Simulation summary

ordered Ge0.125Si0.875 (P-4m2); revPBE; lowest ω_opt(Γ) (< 0 if imaginary): 103.1 1/cm
NaLiCu2S2 (Immm); PBEsol; lowest ω_opt(Γ) (< 0 if imaginary): -26.25 1/cm
CuSiSb2 (P4/mmm); PBEsol; lowest ω_opt(Γ) (< 0 if imaginary): 28.05 1/cm
2H-AlN, uniaxial [0001] strain of +1.6%; r²SCAN; lowest ω_opt(Γ) (< 0 if imaginary): 246.6 1/cm